Simulation summary

Task: estimate the r²SCAN+rVV10 result for a surface Hf atom (bonded to 3 O and 4 F, and to O of the adsorbate; 2.2 Å below the adsorbate-free surface's top heavy atom) beside intact adsorbed Mo(CO)6 on fluorinated (-111) face of monoclinic-phase HfO2 carrying 18.3 fluorine atoms per square nanometer (θ = 0.76 nm⁻²) (remark: the surface is metastable, as it has a lower form; a bond of the surface opens).
Answer: shortest Hf–O bond length 1.95 angstrom, max. Hf-O bond distance 2.26 angstrom, shortest Hf–F bond length 2.04 angstrom, max. Hf-F bond distance 2.38 angstrom and Hf(surface)-O(adsorbate) bond distance 2.44 angstrom